Task: estimate the AM05 result for AgAuC2N2S2 (Cc) (remark: doubtful: it includes the strain energy of another functional's geometry).
Answer: alloy formation enthalpy from the C2/c parent compounds AgCNS and AuCNS 0.602 meV atom⁻¹